DFT results

Crystal & Case & Theory & Remark & Result \\
\hline
amorphous ternary oxide containing indium and zinc in a mole ratio of 1 to 1 & O atom (bonded to 2 In and 2 Zn at 1.96 to 2.37 Å), defect-free, melt-quenched sample 2 & LAK on r2SCAN geometries & such values missed their lab check; a learned potential made the glass & quadrupole coupling C_Q of ¹⁷O 2.40 MHz \\
amorphous In-Ga-Zn oxide (In:Ga:Zn = 2:1:2) & O atom (bonded to 2 In and 2 Zn; to 2 In, 1 Ga and 1 Zn without the defect; 2.80 Å from the defect) at an O vacancy holding one H (charge -1; as H on metal; the missing O was bonded to 2 Ga and 1 Zn; nearest metals Zn at 1.7 Å, Ga at 1.8 Å, Ga at 2.6 Å, Zn at 2.9 Å and In at 3.2 Å) & LAK on r2SCAN geometries & such values missed their lab check; a learned potential made the glass; it may ionize in a larger cell; metals trap two of the electrons, and in HSE06 such forms are almost never as stable as charge +1; includes a lasting rearrangement of the glass & quadrupole coupling C_Q of ¹⁷O 1.79 MHz \\
amorphous In-Ga-Zn oxide (In:Ga:Zn = 1:1:4) & O atom (neighbours Zn at 1.94 Å (which has 4 O), Zn at 2.07 Å (4 O), Zn at 2.10 Å (4 O), In at 2.18 Å (4 O); 1.91 Å from the defect) at an O vacancy holding one H (charge -1; as H on metal; the missing O was bonded to 4 Zn; nearest metals Zn at 1.9 Å, Zn at 2.1 Å, Zn at 2.1 Å, Zn at 2.8 Å and Zn at 3.0 Å) & HSE06 on r2SCAN geometries & such values missed their lab check; a learned potential made the glass; it may ionize in a larger cell; metals trap two of the electrons, and in HSE06 such forms are almost never as stable as charge +1; the sign means little, as η is near 1 & quadrupole coupling C_Q of ¹⁷O -3.19 MHz; field-gradient asymmetry η 0.93 \\
a-InGaZnO (In:Ga:Zn = 1:3:6) & O atom (bonded to 1 In, 1 Ga and 1 Zn at 1.82 to 2.03 Å), defect-free, melt-quenched sample 4 & LAK on r2SCAN geometries & such values missed their lab check; a learned potential made the glass & quadrupole coupling C_Q of ¹⁷O 5.84 MHz \\
amorphous InGaZnO4 (cooled at 3 K/ps) & O atom (bonded to 2 In, 1 Ga and 1 Zn; 3.26 Å from the defect) at an O vacancy holding one H (charge -1; as H on metal; the missing O was bonded to 1 Ga and 2 Zn; nearest metals Ga at 1.8 Å, Zn at 2.0 Å, Zn at 2.7 Å, Ga at 3.0 Å and Ga at 3.3 Å) & LAK on r2SCAN geometries & such values missed their lab check; a learned potential made the glass; metals trap two of the electrons, and in HSE06 such forms are almost never as stable as charge +1; includes a lasting rearrangement of the glass & quadrupole coupling C_Q of ¹⁷O 2.28 MHz \\
a-InGaZnO (In:Ga:Zn = 4:1:1) & O atom (bonded to 3 In and 1 Zn at 1.97 to 2.33 Å), defect-free, melt-quenched sample 1 & HSE06 on r2SCAN geometries & such values missed their lab check; a learned potential made the glass & quadrupole coupling C_Q of ¹⁷O -3.62 MHz \\
glassy Ga$_{2}$O$_{3}$ & O atom (bonded to 3 Ga; 2.50 Å from the defect) at interstitial H (charge -1; as H on metal; nearest metals Ga at 1.6 Å, Ga at 2.2 Å, Ga at 2.5 Å, Ga at 2.6 Å and Ga at 3.2 Å) & HSE06 on r2SCAN geometries & such values missed their lab check; a learned potential made the glass; usually not the lowest form at this charge; includes a lasting rearrangement of the glass & quadrupole coupling C_Q of ¹⁷O 6.11 MHz \\
a-InGaZnO (In:Ga:Zn = 1:1:2) & O atom (bonded to 2 Ga and 1 Zn; 2.65 Å from the defect) at interstitial H (charge +1; as a hydroxyl; nearest metals Ga at 2.4 Å, Zn at 2.6 Å, Zn at 2.8 Å, Ga at 2.8 Å and In at 3.0 Å) & LAK on r2SCAN geometries & such values missed their lab check; a learned potential made the glass & quadrupole coupling C_Q of ¹⁷O 5.42 MHz \\
amorphous ternary oxide containing indium and gallium in a mole ratio of 3 to 1 & O atom (bonded to 3 In at 2.05 to 2.13 Å), defect-free, melt-quenched sample 4 & HSE06 on r2SCAN geometries & such values missed their lab check; a learned potential made the glass & quadrupole coupling C_Q of ¹⁷O 5.92 MHz \\
a-InGaZnO (In:Ga:Zn = 2:1:1) & O atom (bonded to 2 In and 1 Zn at 1.88 to 2.09 Å), defect-free, melt-quenched sample 7 & r2SCAN with semicore states & such values missed their lab check; a learned potential made the glass & quadrupole coupling C_Q of ¹⁷O 3.58 MHz \\
amorphous In-Zn oxide (In:Zn = 2:1) & O atom (bonded to 4 In; 3.16 Å from the defect) at an O vacancy (charge +2; the missing O was bonded to 4 In; nearest metals In at 2.0 Å, In at 2.1 Å, In at 2.3 Å, In at 2.6 Å and In at 3.4 Å) & HSE06 on r2SCAN geometries & such values missed their lab check; a learned potential made the glass & quadrupole coupling C_Q of ¹⁷O -2.21 MHz \\
a-InGaZnO (In:Ga:Zn = 4:2:3) & O atom (bonded to 1 In, 1 Ga and 1 Zn; 3.25 Å from the defect) at an O vacancy holding one H (charge +1; as H on metal; the missing O was bonded to 3 In and 1 Zn; nearest metals In at 2.1 Å, In at 2.3 Å, Zn at 2.3 Å, In at 2.4 Å and Zn at 3.2 Å) & r2SCAN & such values missed their lab check; a learned potential made the glass & quadrupole coupling C_Q of ¹⁷O 3.95 MHz; field-gradient asymmetry η 0.09 \\